Simulation summary

Task: estimate the rev-vdW-DF2//r²SCAN+rVV10 result for the etch step (*O)3SiF + COF2(g) → (*O)2SiF2 + *OCOF (COF2 breaking the Si-O back bond) on amorphous SiO₂ with a surface OH concentration of 4.1 × 10¹⁴ cm⁻² (Si site with initial bond lengths Si-F 1.58 Å and Si-O 1.60, 1.61, 1.63 Å, breaking the 1.63 Å bond, 1.45 nm² cell) (remark: r2SCAN+rVV10 missed its lab check on barriers; one patch of a glass that a learned potential made; one site of one small amorphous model; the reference surface relaxed to a lower form; the surface is metastable, as it has a lower form).
Answer: barrier height ΔE‡ above the adsorbed pre-reaction complex 1.76 eV, transition-state energy relative to the separated reactants 1.35 eV, reverse activation energy 2.98 eV and overall activation barrier ΔE‡ (largest uphill difference between any state and a subsequent one) 1.76 eV

Q: What does r²SCAN+rVV10 give for the etch step (*Si)2(*SiCl)Si• + SF4(g) → (*Si)2(*SiCl)SiF + SF3(g) (the dangling bond taking F from SF4) on Si(100)-(2×1):Cl with one Cl on each dimer atom (1.18 nm² supercell) (remark: this method missed its lab check on barriers; semilocal DFT tends to lower or remove radicals' barriers)?
A: The barrier height measured from the adsorbed state is 0.28 eV, the transition-state energy relative to the separated reactants is -0.15 eV, the E_a,rev (from the adsorbed products) is 1.73 eV and the overall activation barrier including product desorption (maximum energy increase from any state to a subsequent one) is 0.28 eV.